iodine trioxide [P1̄] by r²SCAN+rVV10 → I–O nearest-neighbor distance 1.75 Å
SrAg₂PuF₈ [Pmmm] by r2SCAN → convex hull distance ΔE_hull 32 meV/atom, cohesive energy per atom 4.55 eV per atom, mass per unit volume 6.27 g/cc, formation energy with SOC -3.073 eV per atom